{"compound": "amorphous In-Ga oxide (In:Ga = 3:1)", "system": "O atom (neighbours Ga at 1.91 Å (which has 4 O), In at 2.25 Å (5 O), In at 2.26 Å (5 O), In at 2.53 Å (6 O); 3.18 Å from the defect) at an O vacancy (charge +2; the missing O was bonded to 2 In and 2 Ga; nearest metals Ga at 2.3 Å, In at 2.3 Å, Ga at 2.4 Å, In at 2.6 Å and Ga at 3.4 Å)", "method": "r²SCAN ΔSCF", "remark": "not checked against measurements; a learned potential made the glass; includes a lasting rearrangement of the glass; without the cell's charged background, about 0.2 eV higher per unit of positive charge", "O 1s core-level shift (CLS) from the mean O binding energy in the pristine film [eV]": 0.79}
{"compound": "hydroxylated m-HfO₂(1̄11) (2.3 terminal OH and 2.3 μ-OH per nm²)", "system": "band of the Ru-C stretch of CH bonded to two C and Ru (2 modes per cell) at the reacting site after the step O-H* + Ru(EtCp)(dmpd) → O-Ru(EtCp)* + Hdmpd (dmpd = 2,4-dimethylpentadienyl), slab model with a cell area of 1.3 nm²", "method": "r²SCAN+rVV10", "remark": "such values missed their lab check in r2SCAN+rVV10; the product may have lower forms", "lowest harmonic frequency in the band [1/cm]": 420, "highest harmonic frequency in the band [1/cm]": 441}